First-principles data

RuCoAl (Cmcm) ((001) biaxial strain, ε_∥ = +3%, ε_⊥ = 0) was studied in PBEsol (remark: doubtful), where its E_strain equals 30.34 meV atom⁻¹. Within PW91, RuAgCu (P3m1) (remark: doubtful) is found to have a mean Fermi speed of 3.764 10⁵ m/s. Within PBEsol, Tl2Au2SnS4 (Ibam) is found to have a formation energy of -0.2 eV per atom. Within LDA, TaHfC2 (P-3m1) is found to have a formation energy of -0.4 eV per atom. Ga5AlN6 (R3) (-1.6% uniaxial strain along [0001]) was studied in PBE, where its ⟨ε_⊥⟩ equals 0.310 %. Within PET-OMat-S (machine-learned potential), KMgSb (P4/nmm) is found to have a lowest Γ-point phonon frequency excluding acoustic modes (imaginary reported as negative) of 73.49 cm^-1. In2GaAlAs4 (P3m1) was studied in PBEsol, where its formation energy equals -0.3 eV per atom. Within PBE, Ta2WCN2 (Pm) (+2.4% biaxial strain in the (010) plane) is found to have a maximum distance from N to its first-shell neighbors of 2.207 Å and a lattice strain perpendicular to the (010) planes of -0.975 %. Bi3Se4 (R-3m) (uniaxial [1-100] strain of +1.6%, laterally clamped) was studied in GFN1-xTB (tight binding), where its E_strain equals 0.668 meV atom⁻¹ and its uniaxial normal stress (compression negative) equals 0.749 GPa. Ta2WMo2 (Fmmm) ((001) biaxial strain, ε_∥ = +3%, ε_⊥ = 0) was studied in EAM (force field), where its E_strain equals 48.39 meV atom⁻¹ and its average of the two in-plane principal stresses (tension taken as positive) equals 14.56 GPa. Within PBE+U, Rb2GdAgCl6 (Fm-3m) is found to have a total magnetic moment per atom of 0.7 μB/atom. LaYAl2O6 (I-42m) was studied in rSCAN (remark: doubtful), where its m_h* (harmonic average over directions) equals 1.165 m_0. Within MACE-MPA-0 (machine-learned potential), HfNb2SnO8 (P-4m2) is found to have a V/N of 12 Å³ per atom. Within PET-OMat-S (machine-learned potential), Ba2CuS3 (P-6) is found to have a C11 of 35.15 GPa, a C12 of 45.82 GPa, a C13 of 4.27 GPa, a C33 of 60.19 GPa and a C44 of -3.12 GPa. BaSrHfTiO6 (F-43m) was studied in PBEsol, where its bulk elastic modulus equals 178 GPa. SnMoSe4 (P2/m) was studied in LDA (remark: doubtful: it includes the strain energy of another functional's geometry), where its formation energy equals -0.3 eV per atom.